Computed values

Q: What does HSE06 on r2SCAN+rVV10 geometries give for halite-type ZnS with calcium replacing 33.3% of the host cations (relaxed lattice parameters and positions (zero stress), one Zn32Ca16S48 SQS, no configurational averaging) (remark: not checked against measurements)?
A: The E_VBM − E_VBM(wurtzite), aligned at the anions is 0.28 eV and the CBM relative to wurtzite CBM (aligned at the anions) is -0.23 eV.

Q: What does HSE06 on r2SCAN+rVV10 geometries give for sphalerite-type AlN with Be and Ti occupying 4.17% and 4.17% of the cation sublattice, respectively (relaxed lattice parameters and positions (zero stress), one Al44Be2Ti2N48 SQS, no configurational averaging) (remark: not checked against measurements)?
A: The E_VBM − E_VBM(wurtzite), aligned at the anions is 0.15 eV and the CBM relative to wurtzite CBM (aligned at the anions) is -0.49 eV.

Q: What does HSE06 on r2SCAN+rVV10 geometries give for zinc blende GaN with Li on 16.7% of the cation sites and Ta on 16.7% of the cation sites (stress-free, one quasi-random Ga32Li8Ta8N48 cell) (remark: not checked against measurements)?
A: The E_VBM − E_VBM(wurtzite), aligned at the anions is -0.49 eV and the CBM relative to wurtzite CBM (aligned at the anions) is 0.10 eV.

Task: estimate the HSE06 on r2SCAN+rVV10 geometries result for (Sr, Ti) co-doped layered hexagonal GaN with 4.17% Sr and 4.17% Ti on the cation sites, layers held flat (relaxed lattice parameters and positions (zero stress), one Ga44Sr2Ti2N48 SQS, no configurational averaging) (remark: not checked against measurements).
Answer: E_VBM − E_VBM(wurtzite), aligned at the anions 0.34 eV and CBM relative to wurtzite CBM (aligned at the anions) -0.04 eV

Task: estimate the HSE06 on r2SCAN+rVV10 geometries result for layered hexagonal (held flat) ZnS with Cd on 16.7% of the cation sites (stress-free, one quasi-random Zn40Cd8S48 cell) (remark: not checked against measurements).
Answer: E_VBM − E_VBM(wurtzite), aligned at the anions 0.03 eV and CBM relative to wurtzite CBM (aligned at the anions) -0.59 eV

Task: estimate the HSE06 on r2SCAN+rVV10 geometries result for yttrium-doped zinc blende AlN, 25 at.% on the cation sublattice (relaxed lattice parameters and positions (zero stress), one Al36Y12N48 SQS, no configurational averaging) (remark: not checked against measurements).
Answer: E_VBM − E_VBM(wurtzite), aligned at the anions -0.29 eV and CBM relative to wurtzite CBM (aligned at the anions) -0.18 eV

Task: estimate the HSE06 on r2SCAN+rVV10 geometries result for magnesium and hafnium co-doped AlN, rocksalt phase, at 12.5% and 12.5% of the cation sites, respectively (relaxed lattice parameters and positions (zero stress), one Al36Mg6Hf6N48 SQS, no configurational averaging) (remark: not checked against measurements).
Answer: E_VBM − E_VBM(wurtzite), aligned at the anions 0.72 eV and CBM relative to wurtzite CBM (aligned at the anions) -0.89 eV

Task: estimate the HSE06 on r2SCAN+rVV10 geometries result for layered hexagonal (held flat) AlN with Mg on 25% of the cation sites and Hf on 25% of the cation sites, with the dopants filling adjacent basal planes in turn (fully relaxed Al24Mg12Hf12N48 supercell) (remark: not checked against measurements).
Answer: E_VBM − E_VBM(wurtzite), aligned at the anions -0.15 eV and CBM relative to wurtzite CBM (aligned at the anions) -0.05 eV

Task: estimate the HSE06 on r2SCAN+rVV10 geometries result for zinc and tungsten co-doped AlN, rocksalt phase, at 12.5% and 4.17% of the cation sites, respectively (relaxed lattice parameters and positions (zero stress), one Al40Zn6W2N48 SQS, no configurational averaging) (remark: not checked against measurements).
Answer: E_VBM − E_VBM(wurtzite), aligned at the anions -0.13 eV and CBM relative to wurtzite CBM (aligned at the anions) -0.14 eV

Task: estimate the HSE06 on r2SCAN+rVV10 geometries result for zb-AlN with 2.08% P on the anion sublattice (fully relaxed Al48PN47 supercell) (remark: not checked against measurements).
Answer: E_VBM − E_VBM(wurtzite), aligned at the anions -0.13 eV and CBM relative to wurtzite CBM (aligned at the anions) -1.35 eV

Q: What does HSE06 on r2SCAN+rVV10 geometries give for zinc and tungsten co-doped GaN, rocksalt phase, at 37.5% and 12.5% of the cation sites, respectively (relaxed lattice parameters and positions (zero stress), one Ga24Zn18W6N48 SQS, no configurational averaging) (remark: not checked against measurements)?
A: The E_VBM − E_VBM(wurtzite), aligned at the anions is -1.12 eV and the CBM relative to wurtzite CBM (aligned at the anions) is 0.84 eV.

Task: estimate the HSE06 on r2SCAN+rVV10 geometries result for lithium and aluminum co-doped ZnO, rocksalt phase, at 25% and 25% of the cation sites, respectively (relaxed lattice parameters and positions (zero stress), one Zn24Li12Al12O48 SQS, no configurational averaging) (remark: not checked against measurements).
Answer: E_VBM − E_VBM(wurtzite), aligned at the anions -0.47 eV and CBM relative to wurtzite CBM (aligned at the anions) 0.91 eV